With r2SCAN, we obtain for triclinic TiGa [P$\bar{1}$] a DOS within ~0.4 eV of E$_{F}$ of 0.723 states/eV per atom. Calculations on the (010) facet of monoclinic Ag$_{3}$MnF$_{7}$ [Cm] (3.5 Å film) with HSE06 yield a calculated VBM–CBM gap of 3.14 eV. With HSE06, we obtain for Sr incorporated on the Ba sublattice (9-fold site) in tetragonal Ba$_{4}$Hf$_{3}$O$_{10}$ [I4/mmm] (1 in 8) a calculated width of the largest electronic gap close to E$_{F}$ of 5.157 eV and a calculated E$_{gap}$ (HOMO-LUMO) of 5.157 eV. With PBEsol, we obtain for the (100) facet of orthorhombic AuGaSe$_{2}$ [Pna2$_{1}$] (10.1 Å film) a CBM depth below vacuum of 4.67 eV.